Calculated properties

Within counterpoise-corrected MP2/CBS with CCSD(T) correction for pairs and strains, (HF)(H2O)(CH3OH) is found to have an Eb per molecule of 25.6 kJ mol⁻¹.
Within PySCF (PBE-D3), the system with formula (HF)3(H2S)(NH2F) is found to have an Eb per molecule of 37.1 kJ mol⁻¹, a nonadditive fraction of the interaction energy of 37.1 % and a largest increase in H–F bond length of 20.0 pm.